| Compound | Space group | Case | Theory | Result |
|---|---|---|---|---|
| Nb2CP | P63/mmc | Br substituting for P, 1 in 8 | r2SCAN | average DOS within approximately ±0.4 eV of the Fermi level 0.364 states/eV per atom |
| tetragonal Hf<sub>2</sub>CN | #123 | (110)-oriented surface, film thickness 9.2 Å | PBE | average DOS within approximately ±0.2 eV of the Fermi level 0.188 states/eV per atom |
| monoclinic Bi<sub>3</sub>SbSeTe<sub>5</sub> | #8 | - | HSE06@PBE | calculated VBM–CBM gap 0.3 eV |
| rhombohedral ZnMgO<sub>2</sub> | #166 | - | PBE | V/N 10 A^3/atom |